DFT results

Compound  System  Method  Remark  Result
clean TiN(100) surface  surface Ti atom (bonded to 5 N, and to I of the adsorbate; level with the adsorbate-free surface's top heavy atom; one of 4 alike) beside intact adsorbed SiI4, surface coverage 0.86 nm⁻²  RPBE ΔSCF on r2SCAN+rVV10 geometries  its lab check passed, but had no case like this; partly dissociated, with a bond stretched by over 18%; at best metastable, as a reacted form is lower  Ti 2p3/2 core-level shift with respect to the substrate line 0.27 eV
clean (101) face of TiO₂ in the anatase structure  surface Ti atom (bonded to 5 O, and to C of the adsorbate; 0.7 Å below the adsorbate-free surface's top heavy atom) beside intact adsorbed pyrrole, surface coverage 0.86 nm⁻²  r2SCAN ΔSCF on r2SCAN+rVV10 geometries  less sure, as electrons probably drifted into a level that the hole pulls down; less sure for a transition metal in a compound  Ti 2p3/2 core-level shift with respect to the substrate line -0.14 eV; Ti 2p3/2 core-level shift from the substrate line (final-state part only) 0.05 eV
clean C54 TiSi₂(001) surface  surface Ti atom (bonded to 8 Si, and to O of the adsorbate; 0.1 Å above the adsorbate-free surface's top heavy atom; one of 2 alike) beside intact adsorbed Si(OEt)4, surface coverage 0.64 nm⁻²  r2SCAN ΔSCF on r2SCAN+rVV10 geometries  its lab check passed, but had no case like this; the thin slab distorts; the surface is metastable, as it has a lower form  Ti 2p3/2 core-level shift with respect to the substrate line 0.85 eV; initial-state term of ΔE_B(Ti 2p3/2) relative to the substrate line 1.14 eV; Ti 2p3/2 core-level shift from the substrate line (final-state part only) -0.29 eV